Calculated properties

When an O atom (bonded to 3 In and 1 Zn; 3.10 Å from the defect) at an O vacancy holding one H (charge +1; as H on metal; the missing O was bonded to 1 In, 1 Ga and 1 Zn; nearest metals Ga at 1.5 Å, Zn at 2.4 Å, In at 3.3 Å, Zn at 3.4 Å and Zn at 3.4 Å) in amorphous InGaZnO4 of low density (5.24 g/cm³) is calculated with DFT-r2SCAN (remark: not checked against measurements; a learned potential made the glass; without the cell's charged background, about 0.2 eV higher per unit of positive charge; with the core hole its sign may differ), the initial-state oxygen 1s core-electron binding energy minus its mean value in the film without defects is 0.09 eV and the change in the atom's initial-state O 1s binding energy on introducing the defect is -0.14 eV.